rev-vdW-DF2//r2SCAN+rVV10 run on H/Si(111), reaction SiH3(g) + H* → SiH4(g) (abstraction by a radical) at a surface Si atom, 1.15 nm² cell (remark: not checked against measurements) finished: reactant adsorption energy (negative if bound) = -0.19 eV, energy of reaction ΔEr (reactants and products both separated) = -0.53 eV, net energy change for adsorption plus surface reaction, starting from separated reactants and excluding product desorption = -0.70 eV, desorption energy of the gas-phase product = 0.17 eV
r2SCAN+rVV10 run on amorphous HfO2 at zero adsorbate coverage, etch step *Hf + *OH + HBr(g) → *Hf-Br + H2O(g) (HBr turning OH into H2O; once the site has reacted with 1 HBr), 1.19 nm² cell (remark: not checked against measurements; one patch of a glass that a learned potential made) finished: adsorption energy before reaction (negative if bound) = -0.71 eV, reaction energy at infinite separation of both reactants and products = 0.88 eV, reaction energy ΔE = E(separated products) − E(separated reactants), best site found = 0.38 eV, energy change from the separated reactants to the products as adsorbed, desorption not included = 0.01 eV
rev-vdW-DF2//r2SCAN+rVV10 run on Cu(111) clean surface, reaction MoO2Cl2 → MoOCl2* + O* (dissociative adsorption), 0.88 nm² cell (remark: not checked against measurements) finished: adsorption energy before reaction (negative if bound) = -0.87 eV
RPBE//r2SCAN+rVV10 run on β-phase Si3N4(0001) with surface group densities of 6.0 nm⁻² (NH2) and 6.0 nm⁻² (NH), reaction N-H* + AlMe3 → N-AlMe2* + CH4 (first ligand exchange), 1.50 nm² cell (remark: not checked against measurements) finished: adsorption energy before reaction (negative if bound) = -0.50 eV, E_rxn (separated products vs. separated reactants) = -0.87 eV, E_rxn at the most stable site found (separated products vs. separated reactants) = -0.66 eV, E_rxn with the gaseous product still adsorbed, relative to the separated reactants = -0.71 eV, desorption energy of the gaseous product = -0.16 eV